* KMgZn3AsO3 (Amm2): WC (remark: doubtful: the cell and its end members may not have kept one structure) alloy formation enthalpy from the P$\bar{6}$m2 parent compounds KZn$_4$AsO$_3$ and KMg$_4$AsO$_3$ 8.257 meV atom⁻¹
* AsKMg$_2$O$_3$Zn$_2$ (Amm2): MS2 (remark: doubtful: it includes the strain energy of another functional's geometry) alloy formation enthalpy from the P$\bar{6}$m2 parent compounds KZn$_4$AsO$_3$ and KMg$_4$AsO$_3$ -40.26 meV atom⁻¹